{"formula": "a-HfO2 with OH coverage of 6.7 nm⁻²", "case": "surface O atom (bonded to Hf, and to Hf of the adsorbate; level with the adsorbate-free surface's top heavy atom) beside the adsorbed product of the step O-H* + Hf(NMe2)4 → O-Hf(NMe2)3* + HNMe2, coverage 0.84 per nm²", "xc": "r²SCAN ΔSCF on r²SCAN+rVV10 geometries", "remark": "its lab check passed, but had no case like this; one small patch, and a learned potential made the glass; the product may have lower forms", "O 1s binding energy (referenced to the vacuum level of the adsorbate-free surface, calibrated to one measured line) [eV]": 534.47, "O 1s binding energy shift relative to the substrate peak [eV]": 0.12, "initial-state O 1s chemical shift referenced to the substrate signal [eV]": -0.08, "O 1s XPS shift due to final-state effects, measured from the substrate's own peak [eV]": 0.20}